According to N12, In1 Ni7 O12 (Im-3) has a density of states within about 0.4 eV of the Fermi level of 0.683 states/eV per atom and a largest spin moment on one atom of 0.019 μB.
At the LDA (VWN) level, Fe1 I3 Rb1 (P63/mmc) (parallel spins) shows a density of states within about 0.4 eV of the Fermi level of 0.715 states/eV per atom, a spin polarisation near the Fermi level of -88.52 % and a largest spin moment on one atom of 3.342 μB.
According to PBEsol, Co1 Ni12 Pt3 (P4/mmm) has a density of states within about 0.4 eV of the Fermi level of 1.472 states/eV per atom, a spin polarisation near the Fermi level of -54.42 % and a largest spin moment on one atom of 1.799 μB.
According to r2SCAN, Co4 Cr3 Fe1 (I4/mmm) (remark: doubtful: the cell isn't fully relaxed) has a density of states within about 0.4 eV of the Fermi level of 0.952 states/eV per atom, a spin polarisation near the Fermi level of -33.92 % and a largest spin moment on one atom of 2.648 μB.
At the HSE06 level, CuBi2S4 (C2/m) shows a density of states within about 0.4 eV of the Fermi level of 0.357 states/eV per atom.
At the MS-B86bl level, Co8 Ga4 Nb1 Ta3 (Pm-3m) (alternating spin-up and spin-down (111) planes) shows a density of states within about 0.4 eV of the Fermi level of 0.990 states/eV per atom and a largest spin moment on one atom of 0.524 μB.
According to PBEsol, Ba1 K1 Mo6 Te6 (P-6) has a density of states within about 0.4 eV of the Fermi level of 0.340 states/eV per atom.
At the HSE06+D3(BJ) level, Hf1 Se2 Sn1 Te2 (P3m1) (same cell size and shape as HfTiSe2Te2) (remark: doubtful: the average over energy may be far from the value at the Fermi level itself, and can even change the other way) shows a density of states within about 0.4 eV of the Fermi level of 0.203 states/eV per atom.
At the PBEsol level, Ge4 Hf1 Ni4 Zr2 (Immm) (ε = +1% along [100], all other strain components zero) shows a density of states within about 0.4 eV of the Fermi level of 0.438 states/eV per atom, an energy relative to the unstrained cell of 1.335 meV/atom and a uniaxial stress, positive in tension of 2.869 GPa.
Measurements on Mn3Rh (cubic, Pm-3m) find an ordered moment of 3.5 μB (for Mn, 4.2 K). At the TASK level, Mn3Rh (P-4m2) shows a density of states within about 0.4 eV of the Fermi level of 0.480 states/eV per atom and a largest spin moment on one atom of 3.759 μB.
According to r2SCAN, Hf6NO (P-3) has a density of states within about 0.4 eV of the Fermi level of 0.479 states/eV per atom and an energy relative to the R-3 order of 4.415 meV/atom.
At the r2SCAN+D3(BJ) level, Hf1 S8 Sn1 V2 (P2/m) (alternating spin-up and spin-down (001) planes) shows a density of states within about 0.4 eV of the Fermi level of 0.379 states/eV per atom, a largest spin moment on one atom of 1.213 μB and an energy relative to the ferromagnetic start of 5.98 meV per V atom.
According to r2SCAN, NaLaNiCuAs2 (P-6m2) (-1.6% biaxial strain in the (0001) plane) has a density of states within about 0.4 eV of the Fermi level of 0.452 states/eV per atom, an energy relative to the unstrained cell of 6.819 meV/atom and a mean in-plane stress, positive in tension of -3.435 GPa.
At the LDA level, Cd2 Pb1 Te3 (C2/c) shows a density of states within about 0.4 eV of the Fermi level of 0.236 states/eV per atom.
According to vdW-DF-cx, Ag3 Au8 (C2/m) has a density of states within about 0.4 eV of the Fermi level of 0.262 states/eV per atom.
According to LDA, S2 Se2 Ti1 W1 (P-3m1) (under biaxial strain of -0.5% in the (0001) plane) has a density of states within about 0.4 eV of the Fermi level of 0.295 states/eV per atom.
According to LDA, G-phase MnAl12 (pressure: 10 GPa) has a density of states within about 0.4 eV of the Fermi level of 0.260 states/eV per atom.
At the TASK level, Al6 Co1 Cu1 Pt4 (I4/mmm) (under biaxial strain of +1% in the (001) plane) shows a density of states within about 0.4 eV of the Fermi level of 0.310 states/eV per atom.
According to HSE12, La1 Mn1 N1 Si1 (P4/nmm) (alternating spin-up and spin-down (001) planes) has a density of states within about 0.4 eV of the Fermi level of 0.283 states/eV per atom and a largest spin moment on one atom of 3.381 μB.
At the PBEsol level, Cd1 Cu7 O8 (P3m1) shows a density of states within about 0.4 eV of the Fermi level of 1.032 states/eV per atom.
According to PBEsol, Ag3 Au1 Cu16 Hf4 (P-43m) (pressure: 4.5 GPa) has a density of states within about 0.4 eV of the Fermi level of 0.432 states/eV per atom.
At the LDA level, Ge2 Rh2 U1 (I4/mmm) shows a density of states within about 0.4 eV of the Fermi level of 1.633 states/eV per atom and a largest spin moment on one atom of 1.779 μB.
According to TM, HfTiVTa2C5 (Pm) (+1.6% biaxial strain in the (001) plane) has a density of states within about 0.4 eV of the Fermi level of 0.329 states/eV per atom.
According to HSE12s, Fe1 Pt2 (I41/amd) (FM ordering) (remark: doubtful: the run may have ended in a false, metastable or unconverged electronic or spin state) has a density of states within about 0.4 eV of the Fermi level of 0.374 states/eV per atom and a spin polarisation near the Fermi level of -9.77 %.
According to MS0, Cr1 Zn3 (I4/mmm) (alternating spin-up and spin-down (110) planes) has a density of states within about 0.4 eV of the Fermi level of 0.456 states/eV per atom and a largest spin moment on one atom of 3.347 μB.
At the revTPSS level, Hf1 O9 Sr3 Ta2 (P-3m1) shows a density of states within about 0.4 eV of the Fermi level of 0.211 states/eV per atom.
At the LAK level, In1 Sb1 (Cmcm) (under biaxial strain of -1% in the (100) plane) shows a density of states within about 0.4 eV of the Fermi level of 0.362 states/eV per atom.
According to LDA, Ag5 Bi1 O5 (C2/m) has a density of states within about 0.4 eV of the Fermi level of 0.390 states/eV per atom.
According to HISS, Ge3 Ni5 Pt3 Si5 (Cm) (pressure: 9 GPa) has a density of states within about 0.4 eV of the Fermi level of 0.211 states/eV per atom.
At the r2SCAN+SOC level, Bi1 Cu2 Sb1 Sr2 (P-4m2) (same cell size and shape as Ca2Cu2BiSb) shows a density of states within about 0.4 eV of the Fermi level of 0.067 states/eV per atom.
According to MS-PBEl, Ho1 Po1 (I4/mmm) (under biaxial strain of +1% in the (001) plane) has a density of states within about 0.4 eV of the Fermi level of 1.035 states/eV per atom and a largest spin moment on one atom of 3.407 μB.
According to r2SCAN, Ru1 Si1 Ti1 (Pnma) (+1% axial strain in the [010] direction) (remark: doubtful: the average over energy may be far from the value at the Fermi level itself, and can even change the other way) has a density of states within about 0.4 eV of the Fermi level of 0.429 states/eV per atom.